DFT results

Sb8Se5STe6 (space group Cm) (under uniaxial strain of +1.5% in the [100] direction) was studied in r2SCAN+D3(BJ), where its calculated smallest direct gap equals 0.534 eV.
Within HSE06+D3, ScSeCl (space group Pmmn) (on the lattice of ScSCl) is found to have a calculated smallest direct gap of 2.107 eV, a shear modulus (Hill average) of 19.84 GPa, a Young's modulus (Hill average) of 50.57 GPa and a Poisson's ratio (Hill average) of 0.274.
Within DFT-LDA, TiPt2SSe5 (space group Cm) (in the unit cell of HfPt2SSe5) is found to have a calculated smallest direct gap of 0.554 eV.
Within HSE, mercuric sulfide (HgS) (space group R3m) is found to have a calculated smallest direct gap of 0.453 eV. Experiment gives HgS (cinnabar (alpha), P3121) a band gap of 2.1 eV (direct).